Calculated properties

* intermetallic VPd11 (Cmmm, No. 65): r2SCAN enthalpy of formation -0.13 eV/atom
* Ni2Cu3Ga (Cmcm): r2SCAN enthalpy of formation -0.10 eV/atom
* intermetallic MgAgAl3 (P21/m, No. 11): r2SCAN enthalpy of formation -0.01 eV/atom
* intermetallic CoPt2 (Pnma, No. 62): r2SCAN enthalpy of formation -0.12 eV/atom
* AgPtTe4 (P2/m): r²SCAN+rVV10 enthalpy of formation -0.20 eV/atom
* calcium copper oxide (CaCuO2) (P21/c, No. 14): r2SCAN enthalpy of formation -1.99 eV/atom
* Mg2Ru12P7 (P-6): r2SCAN enthalpy of formation -0.57 eV/atom
* Y2PdSn (P21/m): r2SCAN enthalpy of formation -0.90 eV/atom